Simulation summary

Compound, Case, Functional, Remark, Hirshfeld spin moment of Ti [μB], Total spin moment of the cell [μB]
"one Ti atom on free-standing monolayer 1T-PtS2 with two S vacancies, one in each face and as close as they can be", at its deepest site, r²SCAN+rVV10, the spin state depends on the k-mesh; a lower state that displaces an atom of the sheet isn't counted, 0.15, 0.0